{"formula": "two-layer pseudowollastonite (monocalcium silicate)", "xc": "DD-RSH-CAM", "calculated smallest vertical gap relative to the band gap E_g, both from DD-RSH-CAM [eV]": 0.04}
{"formula": "CuYBaTe3", "sg": "Cmcm, No. 63", "xc": "DD-RSH-CAM with spin-orbit coupling", "calculated smallest vertical gap relative to the band gap E_g, both from DD-RSH-CAM [eV]": 0.39}
{"formula": "GaMgAgSe3", "sg": "Cc, No. 9", "xc": "DD-RSH-CAM with spin-orbit coupling", "calculated smallest vertical gap relative to the band gap E_g, both from DD-RSH-CAM [eV]": 0.00}
{"formula": "Y2Ra2O5", "sg": "Pbam, No. 55", "xc": "DD-RSH-CAM with spin-orbit coupling", "calculated smallest vertical gap relative to the band gap E_g, both from DD-RSH-CAM [eV]": 0.29}